First-principles data

HSE06 gives Sr2BeF6 (P-3m1) a magnetic moment of 0.00 μ_B/atom. PBE predicts that AlSbO3 (#12) has a magnetic moment of 0.00 μ_B/atom.